First-principles data

RuCuAl4 (space group P4/nmm), (100) surface, 6.2 Å film
functional: r2SCAN+SOC
workfunction: 4.37 eV

ScS, (001) surface slab, thickness ≈ 8 Å
functional: DFT (PBE)
workfunction: 2.88 eV

Hf2Zr3N5(010) slab (space group Immm), 6.8 Å thick layer
functional: DFT (PBEsol)
workfunction: 2.23 eV

ScVC2(11-20) slab (space group R-3m), 6.1 Å thick layer
functional: RPBE
workfunction: 3.20 eV